- Fe$_{2}$CoAl$_{4}$ [I4/mmm, #139]: DFT (r2SCAN) unit-cell parameter a 5.623 Å, c 5.672 Å
- SrCaZn$_{2}$Sn$_{2}$ [C2/m, #12]: vdW-DF3-opt1 near-Fermi-level density of states (DOS, window half-width ≈ 0.4 eV) 0.245 states/eV per atom
- Cd$_{2}$Zn$_{5}$S$_{6}$Se [R3m, #160], neutral S-site vacancy (site 1 of 6), 42 atoms per supercell, pure elements as reference: DFT (PBEsol) formation energy 3.78 eV
- InAl$_{5}$P$_{6}$ [C222, #21], neutral P-site vacancy (next to 4 Al), 24 atoms/cell: HSE03 (remark: doubtful: the moment doesn't fit the electron count, so bands are partly filled on this k-mesh) calculated widest band gap in the vicinity of the Fermi level 0.924 eV, calculated HOMO-LUMO gap 0.000 eV, total spin moment per cell 0.746 μ_B, largest single-site spin moment (m$_{max}$) 0.056 μ_B